An O atom (in C5HF6O2; bonded to C, and to In of the surface) of reacted hexafluoroacetylacetone (enol) (split into C5HF6O2 (on In and Zn) and H (on O)) on bare amorphous InGaZnO4 (coverage 0.86 per nm²) was studied in r2SCAN ΔSCF on r2SCAN+rVV10 geometries (remark: not checked against measurements; one small patch, and a learned potential made the glass; other products may be lower), where its core-level O 1s binding-energy shift (relative to O bonded to C in gaseous Hhfac) equals -0.69 eV, its initial-state part of the O 1s shift (relative to O bonded to C in gaseous Hhfac) equals 0.79 eV and its final-state (screening) part of the O 1s shift (relative to O bonded to C in gaseous Hhfac) equals -1.48 eV.